{"compound": "pseudomorphic Al0.25Ga0.75N on GaN(0001)", "system": "N vacancy (charge +3; 4.2 Å into the GaN from the interface at the Ga face (0001) of GaN; nearest its centre are Ga at 2.4 Å, Ga at 2.4 Å and Ga at 2.4 Å) in a stack", "method": "PBEsol on HSE06 geometries", "remark": "atoms' shifts narrowly missed their lab check; one small model of the interface; the alloy is an ordered stand-in", "defect-induced ΔEB(Ga 2p) (initial state, averaged over 3 atoms 2.4 Å from the defect center) [eV]": 1.92, "defect-induced initial-state Ga 2p core-level shift for one atom 2.5 Å from the defect center [eV]": 1.71, "initial-state N 1s chemical shift caused by the defect, mean over 3 atoms at d = 3.2 Å from the defect's centre, the 3rd highest of 3 groups there [eV]": 1.14, "initial-state N 1s binding-energy shift caused by the defect, mean over 7 atoms 3.2 Å from the defect's centre, the 2nd highest in value of 3 sorts there [eV]": 1.26, "initial-state N 1s binding-energy shift caused by the defect (mean over 2 atoms 3.2 Å from the defect's centre, the highest in value of 3 sorts there) [eV]": 1.31, "defect-induced initial-state Ga 2p core-level shift for one atom 3.2 Å from the defect center [eV]": 1.15}